Calculations on the interface between largely disordered Sc3Ru and amorphous Al2O3 with r2SCAN meta-GGA (remark: a learned potential made the glass; this method failed its lab check) yield an eWF of 3.476 eV.
With r²SCAN with HSE06's opening, we obtain for amorphous SiO2/largely crystalline HfO2 with an oxide layer of 50% Lu and 50% Nd (remark: a learned potential made the glass; 4f levels left out) a calculated band gap E_g of the slab of 5.072 eV.